Calculated properties

## InAl2As2Sb (I-4m2), (100) surface, 8.5 Å film
DFT-PBEsol results
surface energy: 0.63 J/m2

## hafnium ruthenium silicide (HfRuSi) (#62), (010) surface plane, 8.1 Å thick film
r2SCAN+SOC results
surface energy: 2.68 J/m2

## Hg2Zn2S3Te (P3m1), (11-20) surface, 6.1 Å film
DFT-r2SCAN results
surface energy: 0.18 J/m2

## intermetallic Mg2RuSn (#194), (11-20) surface plane, 9.1 Å thick film
DFT-r2SCAN results
surface energy: 1.11 J/m2

## silver indium antimonide (AgIn5Sb) (#107), (100) surface plane, 4.9 Å thick film
DFT (LDA) results
remark: doubtful: it includes the strain energy of another functional's geometry
surface energy: 0.65 J/m2

## intermetallic Sc2HfRu3 (#123), (101) surface plane, 12.1 Å thick film
HSE12 results
remark: doubtful: it includes the strain energy of another functional's geometry
surface energy: 2.51 J/m2

## intermetallic Cr5Fe3 (#65), (010) surface plane, 3.9 Å thick film
SevenNet-l3i5 (machine-learned potential) results
surface energy: 3.16 J/m2

## TaRh2Ni (I4/mmm), (100) surface, 5.8 Å film
AM05 results
surface energy: 2.92 J/m2